Computed values

| formula | system | functional | remark | result |
|---|---|---|---|---|
| amorphous In-Ga-Zn-O (In:Ga:Zn = 1:3:6) | O atom (bonded to 1 Ga and 3 Zn; 2.76 Å from the defect) at an O vacancy (charge 0; the missing O was bonded to 2 Ga and 1 Zn; nearest metals Ga at 1.3 Å, Ga at 1.7 Å, Zn at 2.3 Å, Ga at 3.1 Å and Zn at 3.1 Å) | r2SCAN | not checked against measurements; a learned potential made the glass; with the core hole its sign may differ | O 1s binding energy shift in the initial-state approximation, relative to the O mean in the pristine film 0.17 eV; initial-state O 1s core-level binding energy shift relative to the same atom in the defect-free structure -0.03 eV |
| In2O3 in the amorphous phase | O atom (bonded to 4 In at 2.13 to 2.21 Å), quenched structure 2, no defects | r2SCAN with semicore states | such values missed their lab check; a learned potential made the glass; the sign means little, as η is near 1 | ¹⁷O quadrupole coupling constant (C_Q) -2.10 MHz |